Simulation summary

Crystal	Symmetry	Case	Method	Minimum surface energy among terminations of the (100) plane [J/m²]
spinel GaV2O4	Fd-3m, no. 227	face: (1 0 0)	r2SCAN meta-GGA	1.17
Na6O(SeO4)2	Fm-3m, no. 225	face: (1 0 0)	r2SCAN meta-GGA	0.49